First-principles data

Compound & Case & Theory & Remark & Reaction energy relative to the bare film per O replaced by 2 F, consuming HF and releasing H2O (negative if favorable) [eV] \\
\hline
free-standing (110) slab of tetragonal (P42/nmc) Hf0.5Zr0.5O2 with 6 cation layers & indexing cell 3.6 × 3.6 × 5.2 Å, alternate-plane Hf/Zr order, substitution per face: 1 × (2 F for one O) per 26 Å² & r2SCAN on r2SCAN+rVV10 geometries & not checked against measurements; the bare film is only metastable; it may have no barrier to the lower form; only metastable & -2.725 \\